Ag24Mg7CdF48 in P-1; r2SCAN (remark: the magnetic order is undecided); maximum atomic magnetic moment μ_max 0.55 Bohr magnetons; saturation magnetisation μ_0M_s 0.09 T; energy gain of the FM state over the most stable alternative spin configuration 0.0 meV per magnetic atom
Ba15CrP48 in P1, #1; r2SCAN+rVV10 (remark: the magnetic order is undecided); maximum atomic magnetic moment μ_max 3.57 Bohr magnetons; saturation magnetisation μ_0M_s 0.03 T; energy gain of the FM state over the most stable alternative spin configuration 0.0 meV per magnetic atom